RPBE gives a single Ru adatom at an A step (with a square microfacet) of Hf(0001) (remark: the slab's magnetism may be an artefact) an adsorption energy difference between the foot of the step and the terrace (step minus terrace, negative if the step is favored) of -0.932 eV.
r2SCAN+rVV10 gives a single iron adatom at an A-type step, with its square microfacet, on Os(0001) an adsorption energy difference between the foot of the step and the terrace (step minus terrace, negative if the step is favored) of -1.135 eV.
r2SCAN+rVV10 gives a single Au adatom at a close-packed step on the Ta(110) surface (remark: the program warned about an electronic state; the slab's magnetism may be an artefact) an adsorption energy difference between the foot of the step and the terrace (step minus terrace, negative if the step is favored) of -0.322 eV.
RPBE gives isolated Cr(ads) at step B (triangular microfacet) of Pt(111) an adsorption energy difference between the foot of the step and the terrace (step minus terrace, negative if the step is favored) of -0.611 eV.
RPBE predicts that a single Co adatom at a B step (with a triangular microfacet) of Ni(111) (remark: the adatom is metastable, as it's lower once it enters or rearranges the surface) has an adsorption energy difference between the foot of the step and the terrace (step minus terrace, negative if the step is favored) of -0.726 eV.
r2SCAN+rVV10 gives a single Bi adatom at a B step (with a triangular microfacet) of Al(111) an adsorption energy difference between the foot of the step and the terrace (step minus terrace, negative if the step is favored) of -0.389 eV.
GGA-PBEsol predicts that a single platinum adatom at an A-type step, with its square microfacet, on Ag(111) (remark: the adatom is metastable, as it's lower once it enters or rearranges the surface) has an adsorption energy difference between the foot of the step and the terrace (step minus terrace, negative if the step is favored) of -1.052 eV.
r2SCAN+rVV10 predicts that a single Zr adatom at a close-packed step on the Ir(100) surface has an adsorption energy difference between the foot of the step and the terrace (step minus terrace, negative if the step is favored) of -0.452 eV.
RPBE predicts that isolated Ag(ads) at step B (triangular microfacet) of Re(0001) has an adsorption energy difference between the foot of the step and the terrace (step minus terrace, negative if the step is favored) of -0.208 eV.
GGA-PBEsol gives a single Zn adatom at a close-packed step of W(110) an adsorption energy difference between the foot of the step and the terrace (step minus terrace, negative if the step is favored) of -0.575 eV.